[transition-state theory on HSE06-D3(BJ)//r2SCAN+rVV10] a-SiO2 with an OH site density of 4.1 sites/nm², (cyclopentadienyl)tris(dimethylamido)hafnium adsorbed on a full inhibitor layer of pivalic acid (bound by tBuCOOH + OH* → C5H9O2* + H2O; 2.8 per nm²), less one molecule per cell,, A = 1.45 nm², P = 10 Pa (remark: not checked against measurements; one patch of a glass that a learned potential made; the slab has a lower form; with estimated vibrations): base-10 logarithm of the equilibrium fractional coverage of the intact adsorbate at 250 °C, without reactions = -5.8
[transition-state theory on optB88-vdW//r2SCAN+rVV10] a-Al2O3 with an OH site density of 7.2 sites/nm², SiH4 adsorbed, A = 1.11 nm², P = 10 Pa (remark: not checked against measurements; includes a surface proton's move; one patch of a glass that a learned potential made; the slab has a lower form): base-10 logarithm of the equilibrium fractional coverage of the intact adsorbate at 250 °C, without reactions = -6.7
[transition-state theory on optB88-vdW//r2SCAN+rVV10] H/Si(100)-(2×1) at one H per dimer atom, MoOF4 adsorbed, A = 1.18 nm², P = 10 Pa (remark: not checked against measurements; an electron probably moves on adsorption): base-10 logarithm of the equilibrium fractional coverage of the intact adsorbate at 250 °C, without reactions = -7.7
[transition-state theory on rev-vdW-DF2//r2SCAN+rVV10] bare Mo(110), MoO2Br2 adsorbed on a full inhibitor layer of acetic acid (bound by AcOH → C2H3O* + O* + ½ H2; 3.9 per nm²), 1.54 nm² cell, gas at 10 Pa (remark: not checked against measurements; with estimated vibrations): base-10 logarithm of the equilibrium fractional coverage of the intact adsorbate at 400 °C, without reactions = -2.1
[transition-state theory on r2SCAN+rVV10] (2×2) oxygen-covered Ru(0001) surface (¼ ML in threefold hcp sites), tetrakis(dimethylamido)hafnium adsorbed, A = 1.01 nm², P = 10 Pa (remark: not checked against measurements; crowded by its periodic images): base-10 logarithm of the equilibrium fractional coverage of the intact adsorbate at 250 °C, without reactions = 0.0
[transition-state theory on optB88-vdW//r2SCAN+rVV10] bare TiN(100), MoCl5 adsorbed on a full inhibitor layer of bis(dimethylamino)dimethylsilane (bound by SiMe2(NMe2)2 → SiC4H12N* + C2H6N*; 1.1 per nm²), less one molecule per cell,, 1.78 nm² cell, gas at 10 Pa (remark: not checked against measurements; with estimated vibrations): base-10 logarithm of the equilibrium fractional coverage of the intact adsorbate at 400 °C, without reactions = 0.0
[transition-state theory on rev-vdW-DF2//r2SCAN+rVV10] OH-terminated disordered RuO2 layer on Ru(0001) at 3.8 OH/nm², modelling native ruthenium oxide, MoCl5 adsorbed on a full inhibitor layer of acetic acid (bound by AcOH + OH* → C2H3O2* + H2O; 3.8 per nm²), less one molecule per cell,, A = 1.57 nm², P = 10 Pa (remark: not checked against measurements; its electronic state is in doubt; one patch of a glass that a learned potential made; the reference layer relaxed to a lower form; with estimated vibrations): base-10 logarithm of the equilibrium fractional coverage of the intact adsorbate at 400 °C, without reactions = -3.3
[transition-state theory on optB88-vdW//r2SCAN+rVV10] W (110), bare, dichlorobis(cyclopentadienyl)hafnium adsorbed on a full inhibitor layer of bis(dimethylamino)dimethylsilane (bound by SiMe2(NMe2)2 → SiC4H12N* + C2H6N*; 1.3 per nm²), less one molecule per cell,, A = 1.48 nm², P = 10 Pa (remark: not checked against measurements; with estimated vibrations): base-10 logarithm of the equilibrium fractional coverage of the intact adsorbate at 250 °C, without reactions = 0.0
[transition-state theory on optB88-vdW//r2SCAN+rVV10] a-HfO2 with an OH site density of 6.7 sites/nm², tetrakis(ethylmethylamido)hafnium adsorbed on a full inhibitor layer of trimethoxy(propyl)silane (bound by Si(nPr)(OMe)3 + H* → SiC5H13O2* + CH4O; 2.5 per nm²), A = 1.19 nm², P = 10 Pa (remark: not checked against measurements; one patch of a glass that a learned potential made; with estimated vibrations): base-10 logarithm of the equilibrium fractional coverage of the intact adsorbate at 250 °C, without reactions = -7.3
[transition-state theory on HSE06-D3(BJ)//r2SCAN+rVV10] amorphous Si3N4 surface with 4.3 NH2 nm⁻² and 4.3 NH nm⁻², tetrakis(dimethylamido)hafnium adsorbed on a full inhibitor layer of HCOOH (bound by HCOOH + NH2* → CHO2* + NH3; 4.3 per nm²), less one molecule per cell,, A = 1.16 nm², P = 10 Pa (remark: not checked against measurements; one patch of a glass that a learned potential made; the slab has a lower form; with estimated vibrations): base-10 logarithm of the equilibrium fractional coverage of the intact adsorbate at 250 °C, without reactions = -8.3
[transition-state theory on HSE06-D3(BJ)//r2SCAN+rVV10] buckled-dimer p(2×2) phase of the clean Si0.5Ge0.5 (100) face, (tert-butyl)phosphine adsorbed, A = 1.22 nm², P = 10 Pa (remark: not checked against measurements; one random arrangement of the alloy): base-10 logarithm of the equilibrium fractional coverage of the intact adsorbate at 250 °C, without reactions = 0.0
[transition-state theory on optB88-vdW//r2SCAN+rVV10] Cu (111), bare, tris(dimethylamino)(methyl)silane adsorbed, A = 0.88 nm², P = 10 Pa (remark: not checked against measurements): base-10 logarithm of the equilibrium fractional coverage of the intact adsorbate at 250 °C, without reactions = -9.4
[transition-state theory on rev-vdW-DF2//r2SCAN+rVV10] clean C54-TiSi2(001), HfCl4 adsorbed on a full inhibitor layer of butylphosphonic acid (bound by BuPO3H2 → PC4H10O3* + H*; 3.8 per nm²), A = 1.57 nm², P = 10 Pa (remark: not checked against measurements; the slab has a lower form; with estimated vibrations): base-10 logarithm of the equilibrium fractional coverage of the intact adsorbate at 250 °C, without reactions = -4.2
[transition-state theory on r2SCAN+rVV10] amorphous WO3 with 4.1 OH per nm² (a model of tungsten's native oxide), aniline adsorbed, 1.46 nm² cell, gas at 10 Pa (remark: not checked against measurements; one patch of a glass that a learned potential made): base-10 logarithm of the equilibrium fractional coverage of the intact adsorbate at 250 °C, without reactions = -3.7